Computed values

We ran HSE06 on r2SCAN geometries on a Zn atom (bonded to 4 O; 3.60 Å from the defect) at an O vacancy holding two H (charge 0; as two H on metals; the missing O was bonded to 1 In, 1 Ga and 1 Zn; nearest metals Ga at 1.7 Å, Zn at 1.8 Å, In at 2.7 Å, Zn at 2.8 Å and In at 3.5 Å) in amorphous InGaZnO4 of low density (5.24 g/cm³) (remark: such values missed their lab check; a learned potential made the glass) and found that its ⁶⁷Zn C_Q is 40.6 MHz.

When a Zn atom (bonded to 5 O at 1.94 to 2.22 Å) in amorphous In-Zn oxide (In:Zn = 1:3) (defect-free, quenched sample 2) is calculated with HSE06 on r2SCAN geometries (remark: such values missed their lab check; a learned potential made the glass), the ⁶⁷Zn C_Q is -11.0 MHz.

When a Zn atom (bonded to 4 O; 3.02 Å from the defect) at interstitial H (charge -1; as H on metal; nearest metals Zn at 1.7 Å, Zn at 1.7 Å, Ga at 2.8 Å, Zn at 3.0 Å and In at 3.1 Å) in amorphous multicomponent oxide with In, Ga and Zn cations in a mole ratio of 5:1:6 is calculated with HSE06 on r2SCAN geometries (remark: such values missed their lab check; a learned potential made the glass; usually not the lowest form at this charge), the ⁶⁷Zn C_Q is 34.8 MHz.

We ran LAK on r2SCAN geometries on a Zn atom (bonded to 4 O; 2.86 Å from the defect) at an O vacancy holding one H (charge -1; as H on metal; the missing O was bonded to 4 Zn; nearest metals Zn at 1.5 Å, Zn at 1.7 Å, In at 2.1 Å, Zn at 2.7 Å and Zn at 3.3 Å) in amorphous In-Ga-Zn oxide (In:Ga:Zn = 1:1:4) (remark: such values missed their lab check; a learned potential made the glass; it may ionize in a larger cell; metals trap two of the electrons, and in HSE06 such forms are almost never as stable as charge +1; the sign means little, as η is near 1) and found that its ⁶⁷Zn C_Q is 24.3 MHz.